Calculated properties

Task: estimate the HSEsol result for CsTlMnCl6 in F-43m.
Answer: largest local moment 4.41 Bohr magnetons, magnetization 0.00 T and E(lowest non-FM order) − E(FM) -37 meV per magnetic atom